Calculations on the (010) surface of CoTeSe (Pca2_1) (sites: 1) with RPA, on RPBE's structures yield a COOH adsorption energy (RPA) of -0.04 eV, a HCOO adsorption energy (RPA) of -0.16 eV and a RPA adsorption energy difference (COOH minus HCOO) of 0.12 eV.